Formula; Space group; Method; Minimum coincidence cell area A_min on AlN(0001) for misfit up to 2% [Å²]; Misfit strain for the best simple lattice match to AlN(0001) [%]
Ta3C2; #70; DFT (r2SCAN); 167; 13.1